With r2SCAN, we obtain for zinc-blende beryllium selenide in F-43m an a of 5.168 Å, a D_calc of 4.235 g/cm3, a mean NN distance of 2.238 Å and a mean interatomic distance between beryllium and its 4 nearest neighbouring atoms of 2.238 Å. Experiment gives it a = 5.14 Å (cF8) and a density of 4.315 g/cm³ (sphalerite). With SG4, we obtain for the Sr_K defect in tetragonal K2NaZnF6 in I4/m (1 in every 6 substituted) (remark: doubtful: it includes the strain energy of another functional's geometry) a substitution energy of -5.8 eV. With r2SCAN, we obtain for the Lu_Zr defect in L12 zirconium trialuminide in Pm-3m (1 in every 8 substituted) an electronic DOS in a window of about ±0.4 eV centered on the Fermi energy of 0.387 states/eV per atom. Calculations on the (11-20) facet of trigonal Ni2AgIn2 in P3m1 (slab thickness = 6.4 Å) with r2SCAN yield a calculated Eg of 0.0 eV. Calculations on a neutral C interstitial in TiPdNi4 in F-43m (24-atom cell) with r2SCAN yield an electronic DOS in a window of about ±0.4 eV centered on the Fermi energy of 0.907 states/eV per atom. With HISS, we obtain for rhombohedral Rb3K2CuAsP in R3m a Voigt–Reuss–Hill shear modulus of 9.01 GPa, a VRH-averaged elastic modulus E of 23.40 GPa, a maximum zone-centre vibrational frequency of the computational cell of 326.6 cm^-1, a Rb3K2CuP2–Rb3K2CuAs2 mixing energy (R-3m endmembers as reference) of 0.221 meV per atom, a Poisson's ratio νH in the Hill approximation of 0.299 and a polycrystalline longitudinal elastic wave velocity vl of 3.100 km s⁻¹. With r2SCAN+D3(BJ)-ATM, we obtain for the neutral v_V defect in rhombohedral Sc2TiVO6 in R3 (pure-element reservoirs, 40-atom supercell) (remark: not the ground state) a defect formation energy of 2.4 eV. With HSEsol, we obtain for monoclinic Nb4Au in C2/m a calculated Eg of 0.0 eV. With r2SCAN, we obtain for Ir substituting for Pd (6-fold site) in Pd2TlSe3 in P-3m1 (1 in 12) a substitution energy of 0.4 eV. With HSE06, we obtain for the neutral V_Rh defect in monoclinic RhPd3Ge4 in Pm (supercell size: 32 atoms) an electronic DOS in a window of about ±0.4 eV centered on the Fermi energy of 0.219 states/eV per atom. With HISS, we obtain for rhombohedral CaAg2Ga in R-3m an electronic DOS in a window of about ±0.2 eV centered on the Fermi energy of 0.285 states/eV per atom and a Fermi-surface average of vF of 10.59 10⁵ m/s. With LDA, we obtain for the (1 0 0) facet of double perovskite strontium iron molybdate in I4/m (slab thickness = 8.3 Å) (remark: doubtful) an electron work function of 4.2 eV. With r2SCAN+D3(BJ)-ATM, we obtain for the (010) surface of RuPSe in P21/c (5.9 Å film) a CBM depth below vacuum of 4.7 eV. With r2SCAN, we obtain for Si substituting for C in hexagonal WC in P-6m2 (12.5% Si) an a of 2.965 Å, a unit-cell parameter c of 2.898 Å, a mean distance between the dopant and its 6 nearest neighbours of 2.329 Å and a change in average atomic volume of 5.922 %. With r2SCAN, we obtain for P substituting for O (site 2 of 3) in ScAu3O6 in P-1 (5.56% P) a calculated max. energy gap near EF of 0.578 eV and a calculated energy gap between occupied and unoccupied states of 0.578 eV. With HSE06, we obtain for the (0 1 0) facet of monoclinic GaAl4As2Sb3 in Cm (slab thickness = 6.3 Å) a calculated lowest direct band-gap energy E_dir of 0.914 eV. With PBEsol, we obtain for the neutral Si_Ge defect (site 1 of 8) in triclinic Sn7SiGe8 in P1 (pure-element reservoirs, 32-atom supercell) a defect formation energy of 0.2 eV. With vdW-DF-C09, we obtain for Ti3InS6 in P-3m1 an electronic DOS in a window of about ±0.4 eV centered on the Fermi energy of 0.383 states/eV per atom. With r2SCAN, we obtain for the (11-20) facet of trigonal RaGaAs in P3m1 (slab thickness = 13.1 Å) a surface energy of 0.4 J/m^2. Calculations on the neutral V_Zn defect in cubic ScHfRhZn in F-43m (supercell size: 32 atoms) with PBEsol yield an electronic DOS in a window of about ±0.4 eV centered on the Fermi energy of 0.707 states/eV per atom. Calculations on a neutral O vacancy (next to 2 Fe) in Ba3MgFe2O9 in P-3m1 (30-atom cell) with r2SCAN+rVV10 yield a total spin moment ms of the cell of 0.000 Bohr magnetons and a maximum spin magnetic moment on a single atom of 2.977 Bohr magnetons. Calculations on the neutral Ga_Sb defect (site 3 of 3) in trigonal Ga8P3As2Sb3 in P3m1 (pure-element reservoirs, 48-atom supercell) with r2SCAN+rVV10 (remark: doubtful) yield a defect formation energy of 0.7 eV. Calculations on the Au_Cu defect (site 2 of 2) in monoclinic BaSr3Cu2 in C2/m (1 in every 12 substituted) with v2-sregTM yield an electronic DOS in a window of about ±0.4 eV centered on the Fermi energy of 0.926 states/eV per atom. Calculations on the (0 0 1) facet of θ-CuGa2 (slab thickness = 11.5 Å) with r2SCAN+D3(BJ) (remark: doubtful) yield an electron work function of 4.8 eV. With PET-OMat-S (machine-learned potential), we obtain for rhombohedral BaLa2Co in R3m a C44 of 10.52 GPa, a Poisson's ratio νH in the Hill approximation of 0.267, a polycrystalline longitudinal elastic wave velocity vl of 2.473 km s⁻¹, an isotropic aggregate VS of 1.395 km s⁻¹ and a Debye temperature derived from elastic moduli of 138.1 K. With r2SCAN, we obtain for the Pb_Al defect (next to 4 Co and 4 Fe) in tetragonal Fe3CoAl4 in P4/mmm (1 in every 16 substituted) (remark: doubtful) an electronic DOS in a window of about ±0.4 eV centered on the Fermi energy of 0.741 states/eV per atom, a spin polarisation of the electronic states near the Fermi level of -67.13 % and a maximum spin magnetic moment on a single atom of 0.990 Bohr magnetons. With r2SCAN, we obtain for the neutral Cu_Y defect in tetragonal LaYCu2O2Te2 in P4mm (supercell size: 32 atoms) a mean radial displacement of the defect's first coordination shell (positive outward) of 0.105 Å and a largest displacement of a host atom of 0.107 Å. Calculations on rhombohedral Mg4HfZr3Cu3AgIn4 in R3m with PET-OMAD-S (machine-learned potential) yield a Voigt–Reuss–Hill shear modulus of 27.05 GPa, a VRH-averaged elastic modulus E of 73.50 GPa, a maximum zone-centre vibrational frequency of the computational cell of 258.6 cm^-1, a Mg4Hf4Cu3AgIn4–Mg4Zr4Cu3AgIn4 mixing energy (P-43m endmembers as reference) of -1.315 meV per atom, a Poisson's ratio νH in the Hill approximation of 0.358 and a polycrystalline longitudinal elastic wave velocity vl of 4.128 km s⁻¹. Calculations on monoclinic TaNb3Se3S3 in Pm with PET-OMat-S (machine-learned potential) yield a bulk modulus B of 76 GPa. With SOGGA, we obtain for the neutral O_i defect in rhombohedral Zr2Ti3C5 in R-3m (supercell size: 40 atoms) an electronic DOS in a window of about ±0.4 eV centered on the Fermi energy of 0.182 states/eV per atom. Calculations on the (0 1 0) facet of monoclinic CdZn2Se3 in Cc (slab thickness = 12.3 Å) with HISS yield a CBM depth below vacuum of 3.7 eV. Calculations on Tl substituting for Al in chalcopyrite CuAlSe2 in I-42d (1 in 10) with HSE06 yield a calculated max. energy gap near EF of 1.629 eV and a calculated energy gap between occupied and unoccupied states of 1.629 eV. As measured, undoped CuAlSe2 (I-42d) has a band gap of 2.67 eV (direct).